Y2MgPt4Zn3 (space group #115) by DFT-r2SCAN → 4d-projected local density of states at the Fermi level per eV per yttrium atom 0.71, 5d-projected local density of states at the Fermi level per eV per platinum atom 0.20, 3d-projected local density of states at the Fermi level per eV per zinc atom 0.012
BaHo2PdO5 (space group #127) by DFT-r2SCAN → ΔE(VB1–VB2) 0.00 eV
Pd6AuIn2 (space group C2/m) by DFT-r2SCAN → density of states at the Fermi level with spin-orbit coupling 0.40 per eV per atom
BaSrZnS3 (space group Pnma) by r2SCAN+rVV10 → average volume per atom 24.8 Å³ per atom